DFT results

DD-r²SCAN + one-dimensional multiphonon theory with HSE06 coupling gives Mn on Ti's site in rutile TiO2 (space group P42/mnm) (net spin 4 μB at charge +1 and 3 μB at charge 0) (remark: the same atoms are lower as another defect; depends on the cell's size; the host also self-traps holes; from an extrapolated curve; such values missed their lab check badly, and real capture can be far faster) a hole capture cross section by direct multiphonon emission at 300 K for the defect in charge state 0 of 3.2e-15 cm².
PBEsol predicts that interstitial B at the coincidence heterointerface joining Al-terminated θ-phase CuAl2(001) to Ta-terminated WC-structured TaN(0001) (one solute atom per 1.08 nm², matched at 3:15 surface cells, rotated by 15°, TaN strained by 0.1% and -3.7%) (remark: not checked against measurements; an idealized interface, with no sites tried inside the TaN) has a ground-state-site segregation energy from an interstitial site in bulk CuAl2 (negative if energetically favourable) of -0.69 eV.
DD-r²SCAN predicts that the Si–W complex (SiHf–WHf) in baddeleyite-type HfO2 (net spin 2 μB at charge -2 and 1 μB at charge -3, in a metastable form at charge -2) (remark: the pair isn't bound at some charges; the host also self-traps holes; such values missed their lab check) has a photoluminescence linewidth at 0 K for recombination of a valence-band hole with the defect in charge state -3 of 0.51 eV.
r²SCAN gives N on O's site with added H near the interface of amorphous Al2O3 on ZnO(11-20) (2.3 Å into the ZnO from interface 1) (remark: one site in one model; not checked against measurements) an energy gain on capture of a free H atom (positive if bound) without change of the charge state +2 of 3.53 eV, an energy gain on capture of a free H atom (positive if bound) without change of the charge state 0 of 3.97 eV, a binding energy relative to an isolated H atom with the Fermi level at midgap of ZnO (positive = bound) of 3.97 eV and an energy cost of removing the bound H as a free atom with E_F at the conduction band edge of ZnO of 3.50 eV.
PBEsol predicts that F diffusion along the coincidence interface of Rh(111) with Al-terminated α-Al2O3(0001) (matched at 3:1 surface cells, rotated by 30°, Al2O3 strained by -2.2% and -2.2%) (remark: the same calculation in r2SCAN missed its lab check; an idealized interface; some host atoms leave their sites in the lowest form; the cell's two interfaces act on each other across the thin layer) has an excess energy of F on an interstitial site over the most favorable F configuration there of 1.70 eV.
harmonic transition-state theory on rev-vdW-DF2 predicts that the surface step AlH(CH3)2Cl* + Cu* → AlH(CH3)Cl* + Cu(CH3)* on the Al/Cu-terminated (001) surface of η2-CuAl, indexed with axes b < c < a (remark: this method missed its lab check on barriers; the saddle is only one stage's, and another may be higher; DFT didn't follow the whole path) has a log10 of the forward rate constant in site⁻¹ s⁻¹ at 200 °C and unit coverages of 4.3, a log10 of the forward rate constant in site⁻¹ s⁻¹ at 300 °C and unit coverages of 5.7, a log10 of the forward rate constant in site⁻¹ s⁻¹ at 400 °C and unit coverages of 6.7 and a log10(k_rev/s⁻¹) at 300 °C, per site at unit coverages of 2.3.
HSE06 gives the C–Zr complex (CSi–ZrSi) in low quartz (SiO2) (in its lowest form at each charge) (remark: it may have changed its form; not checked against measurements) a strain-induced shift in formation energy under +2% in-plane biaxial strain on (001), charge state q = 0 of 29 meV.
HSE06 band edges on the r²SCAN+rVV10 line-up gives a shorted capacitor of wurtzite Al0.67Sc0.33N (0001) between Ti-ended TiN(111) electrodes (8 cation planes thick, ordered alloy with zigzag chains of the rarer cation, rock-salt TiN strained to fit the film, abrupt single-domain model, with Sc in place of all the outermost cations at its top interface, polarized toward the top interface) (remark: this method missed its lab check; the electrode is strained by up to 5.6%) an electron barrier height for polarization directed away from the interface of 0.90 eV, a φ_Bn at the interface where P points from the film into the electrode of 1.80 eV, a Φ_p (P pointing away from the interface) of 3.31 eV and a p-type SBH (polarization into the interface) of 2.41 eV.